compound	symmetry	method	magnetic moment [μB/atom]
CaAl12Si4O27	P-3	r²SCAN+rVV10	0.00